With vdW-DF, we obtain for the (010) surface of NiAgAl2 in C2/m (8.5 Å film) a WF of 4.14 eV. Calculations on the (100) surface of VNbO4 in I-4m2 (7.8 Å film) with PBE yield a WF of 4.55 eV. Calculations on a film, in (100) orientation, of Ta2Ga3 (≈10-Å-thick layer, film plane {310} in the underlying cubic frame, outermost Ga exchanged for Al) with PBE yield a WF of 4.11 eV. With PBEsol, we obtain for the (100) surface of eta2-AlCu in C2/m (10.8 Å film) a WF of 4.12 eV. Calculations on the (110) surface of MgSc2Al in Fm-3m (4.9 Å film) with PBE yield a WF of 3.92 eV. With PBE, we obtain for the (010) surface of BaSrRh4Ge4 in C2/m (4.2 Å film) a WF of 3.68 eV. With r2SCAN, we obtain for the (101) surface plane of tetragonal titanium dihydride (10.2-Å-thick slab) a WF of 4.08 eV. Calculations on the (11-20) surface plane of EuGe2-type calcium disilicide in P-3m1 (5.8-Å-thick slab) with PBE yield a WF of 4.01 eV. With revPBE, we obtain for the (100) surface of TaWMo in Fmm2 (6.4 Å film) a WF of 3.33 eV. With PBEsol, we obtain for the (111) surface plane of fluorite-type cobalt disilicide (15.3-Å-thick slab) a WF of 5.16 eV. Experimentally, CoSi2 (Fm-3m) has a work function of 4.62 eV (polycrystal). With PBE, we obtain for the (10-11) surface plane of tetratin triphosphide in R-3m (3.5-Å-thick slab) a WF of 4.07 eV. With LDA, we obtain for the (100) surface plane of ordered W0.5Mo0.5 in Cmmm (9.4-Å-thick slab) a WF of 3.80 eV. Calculations on the (100) surface of Ag3In in C2/m (10.1 Å film) with PBE yield a WF of 4.12 eV. Calculations on the (100) surface of HfZrN2 in Pmmn (9.4 Å film) with PBEsol yield a WF of 3.88 eV. With PBE, we obtain for the (110) surface plane of ordered LiMg0.5Cd0.5 in Fm-3m (4.7-Å-thick slab) a WF of 3.16 eV. With PW91, we obtain for the (100) surface plane of HfNi2Si2 in I4/mmm (7.4-Å-thick slab) a WF of 4.70 eV. Calculations on the (111) surface plane of Mg3Lu in Pm-3m (7.8-Å-thick slab) with LDA yield a WF of 3.78 eV. Calculations on the (10-10) surface plane of Mg2PtSi in P6_3/mmc (11.0-Å-thick slab) with PBE yield a WF of 3.65 eV. With PBEsol, we obtain for a film, in (001) orientation, of PdAu (≈12-Å-thick layer, film plane {111} in the underlying cubic frame, outermost Pd exchanged for Pt) a WF of 5.68 eV. Calculations on C on the N site in a sheet of titanium nitride iodide (substituted fraction x = 1/8) with LDA yield a WF of 5.48 eV. With optB88-vdW, we obtain for the (100) surface plane of TiPtSi2 in Pmn2_1 (6.1-Å-thick slab) a WF of 4.82 eV. Calculations on a film, in (0001) orientation, of elemental silver (t ≈ 7 Å, outermost Ag atoms replaced with Au) with LDA yield a WF of 5.05 eV. Calculations on the (010) surface plane of ordered NiGe0.5Si0.5 in P2_1/m (6.7-Å-thick slab) with PBEsol yield a WF of 4.73 eV. Calculations on a two-dimensional structure of TaSnS4 with PBE yield a WF of 5.44 eV. With PBEsol, we obtain for the (101) surface plane of RuSn2 in I4/mcm (6.4-Å-thick slab) a WF of 4.49 eV. Calculations on the (010) surface of Ta2NbCN2 in Amm2 (18.3 Å film) with LDA yield a WF of 4.79 eV. With r2SCAN, we obtain for the (11-20) surface of TiAl4 in R-3m (8.8 Å film) a WF of 3.71 eV. Calculations on the (001) surface of In in Fm-3m (9.2 Å film) with r2SCAN+D4 yield a WF of 4.11 eV. In the lab, In (I4/mmm) shows a work function of 4.02 eV. Calculations on the (110) surface of TaTiC2 in P4/mmm (8.8 Å film) with revPBE yield a WF of 3.45 eV. Calculations on the (101) surface plane of Zr2Rh in I4/mcm (6.3-Å-thick slab) with r2SCAN yield a WF of 3.81 eV. With PBEsol, we obtain for the (110) surface plane of MnCoSb4 in P2/m (8.6-Å-thick slab) a WF of 4.60 eV. Calculations on a two-dimensional structure of ScSbSe2Te in R3m (3-layer) with HSE06 (remark: doubtful: the step to a band edge, which was taken from another method's bands, may not hold here) yield a WF of 6.02 eV.